Simulation summary

Formula; System; Functional; Remark; Result
reaction Ru(acac)3* → Ru(CH₃C(O)CHC(CH₂)O)(acac)2* + H* on Ru(101̄5) precovered with 10.6 B per nm²; 1.69 nm² cell, acac: acetylacetonate; r2SCAN+rVV10//rev-vdW-DF2; "the same calculation in rev-vdW-DF2 missed its lab check on clean surfaces' barriers; the surface itself rearranges; the program warned about an electronic state; the search may have missed a lower arrangement of the layer"; activation barrier from the adsorbed reactant 0.44 eV
H-elimination step Mo((CH₃)₃CN)2(N(CH₃)₂)2* → Mo(CH₃C(CH₂)(CH₃)N)((CH₃)₃CN)(N(CH₃)₂)2* + H* on an Mo(110) surface carrying 14.3 Al atoms nm⁻²; A = 1.75 nm²; optB88-vdW//rev-vdW-DF2; the same calculation in rev-vdW-DF2 missed its lab check on clean surfaces' barriers; "activation barrier from the adsorbed reactant 1.28 eV; energy of the transition state relative to the gas-phase reactant -0.93 eV; energy of the transition state less that on the clean surface, both relative to the gas 2.89 eV"
the reaction H2O2* → OOH* + H* on Ir(111) precovered with 1.9 (EtCp) per nm²; 1.61 nm² cell; rev-vdW-DF2; this method missed its lab check on clean surfaces' barriers; activation barrier from the adsorbed reactant 0.37 eV
HCOOH* dissociation into HCO* and OH* on Rh(111) with 3.0 preadsorbed PF₃ per nm²; A = 1.01 nm²; RPBE//rev-vdW-DF2; the barrier may be too high, as the path starts above the reactants' lowest state; "activation barrier from the adsorbed reactant 0.92 eV; reverse activation barrier from the separately adsorbed products 0.49 eV"
the reaction CHNH2* → CHNH* + H* on Al/Cu-terminated θ-CuAl2(101); -; RPBE//rev-vdW-DF2; -; activation barrier from the adsorbed reactant 1.09 eV
Al/Ru-terminated RuAl(110): AlH₂(N(CH₃)₂)* -> AlH(N(CH₃)₂)* + H*; -; optB88-vdW//rev-vdW-DF2; "the same calculation in rev-vdW-DF2 missed its lab check; the top lies below the separated reactants or products"; "activation barrier from the adsorbed reactant 0.05 eV; energy of the transition state relative to the gas-phase reactant -3.62 eV"
MoO₂Br₂* dissociation into MoO₂Br* and Br* on the Si-terminated (112) surface of tetragonal MoSi₂ with 8.1 preadsorbed Cl atoms per nm²; A = 1.24 nm²; RPBE//rev-vdW-DF2; "the surface itself rearranges; an adsorbed state may be short-lived; the layer has a lower arrangement that the search missed; the barrier may be far too high, as the path may not begin at the reactant's lowest pose; the saddle has no imaginary mode on a rigid slab; the layer rearranges into a higher form than its reference, and a lower one may exist; may include a further rebuilding of the surface; the reactant is unbound in this method, so this means little"; activation barrier from the adsorbed reactant 2.84 eV